According to r2SCAN, Si self-diffusion along the Σ9 (221)[1-10] symmetric tilt grain boundary in diamond-cubic Si (charge 0) (remark: not checked against measurements; not relaxed in its magnetic state; a lower path may exist) has an E_m of the Si vacancy along [1-10] of 0.62 eV and an E_m of the Si vacancy along [11-4] of 0.96 eV.